{"formula": "clean monoclinic HfO2(-111) surface", "case": "one impact of a neutral 35 eV Ar atom, incident along the normal, aimed at a point 0.1 Å from the middle of the widest gap between the top atoms, on a line that passes 0.30 Å from O 2.0 Å below the top and 1.78 Å from Hf 1.5 Å below the top, slab at 0 K, at the moment of the greatest force on the projectile", "xc": "r2SCAN molecular dynamics", "remark": "one trajectory, not a mean", "total force on the impinging particle [eV/Å]": 30.7, "distance between the projectile and the nearest O atom [Å]": 1.56, "depth z of the projectile (z = 0 at the topmost host atom, z > 0 below) [Å]": 0.78, "E_kin,proj [eV]": 11.90}
{"formula": "bare W(110)", "case": "one impact of a neutral 5 eV Cl atom, incident along the normal, aimed at a point 0.1 Å from the highest W atom, on a line that passes 0.10 Å from W at the top and 1.48 Å from W 2.1 Å below the top, slab at 0 K, at the moment of the greatest force on the projectile", "xc": "r2SCAN molecular dynamics", "remark": "one trajectory, not a mean", "total force on the impinging particle [eV/Å]": 37.2, "distance between the projectile and the nearest W atom [Å]": 1.68, "depth z of the projectile (z = 0 at the topmost host atom, z > 0 below) [Å]": -1.69, "E_kin,proj [eV]": 0.09}
{"formula": "uncovered Pt(111) substrate", "case": "one impact of a neutral 6.8 eV Xe atom, incident angle 30° (0° = normal), undeflected path 1.75 Å from one Pt and 1.50 Å from a second, both in the topmost layer, sample at 0 K, frame with the highest force on the projectile", "xc": "r2SCAN molecular dynamics", "remark": "one trajectory, not a mean", "total force on the impinging particle [eV/Å]": 9.2, "distance between the projectile and the nearest Pt atom [Å]": 2.23, "depth z of the projectile (z = 0 at the topmost host atom, z > 0 below) [Å]": -1.92, "E_kin,proj [eV]": 3.88}
{"formula": "graphite(0001)", "case": "one impact of a neutral 48 eV Ar atom, incident along the normal, aimed at a point 0.1 Å from the highest C atom, on a line that passes 0.10 Å from C at the top and 1.36 Å from C at the top, slab at 0 K, at the moment of the greatest force on the projectile", "xc": "r2SCAN molecular dynamics", "remark": "one trajectory, not a mean", "total force on the impinging particle [eV/Å]": 51.1, "distance between the projectile and the nearest C atom [Å]": 1.27, "depth z of the projectile (z = 0 at the topmost host atom, z > 0 below) [Å]": -0.98, "E_kin,proj [eV]": 18.37}